First-principles data

[ωB97X-D3(BJ)] gas-phase protolysis MoCp(CO)2(NO) + CH3OH → Mo(CH3O)(CO)2(NO) + CpH: length of the reacting Mo–C bond in the first reactant = 2.34 Å, Mo-C Mayer BO (reacting bond, reactant 1) = 1.78, q_Hirshfeld(Mo) in the first reactant = 0.36 e, reacting H-O bond distance in reactant 2 = 0.96 Å, MBO(H–O) for the reacting bond in the second reactant = 0.98
[ωB97X-D3(BJ)] transition state of the gas-phase reaction Mo(MeCp)(CO)2(NO) + Si(OH)(NH2)3 → Mo(OSi(NH2)3)(CO)2(NO) + MeCpH, singlet path; second reactant: a molecular model of a silanol on nitride; surface modeled: silicon nitride; MeCpH: 1-methylcyclopentadiene (remark: another of the model's groups binds in the highest saddle, which may lie too low): length of the breaking Mo–C bond = 2.66 Å, Mayer bond order of the breaking Mo–C bond = 0.67, length of the breaking H–O bond = 1.23 Å, Mayer bond order of the breaking H–O bond = 0.40, Mo-O distance (forming bond) = 2.19 Å, Mayer bond order between the bond-forming Mo and O atoms = 0.41
[ωB97X-D3(BJ)] gas-phase protolysis MoCp(CO)2(NO) + HCOOH → Mo(HCOO)(CO)2(NO) + CpH: length of the reacting Mo–C bond in the first reactant = 2.34 Å, Mo-C Mayer BO (reacting bond, reactant 1) = 1.78, q_Hirshfeld(Mo) in the first reactant = 0.36 e, reacting H-O bond distance in reactant 2 = 0.97 Å, MBO(H–O) for the reacting bond in the second reactant = 0.95
[PBE0-D3(BJ)] gaseous Mo(iBu)Cl5: Mo-C bond distance, center to ligand = 2.215 Å, minimum Mo-Cl distance from the central atom to a ligand = 2.263 Å, longest Mo-Cl bond length, centre to ligand = 2.385 Å, central Mo atomic charge from intrinsic atomic orbitals = 1.20 e, Q_Bader of the central Mo = 2.09 e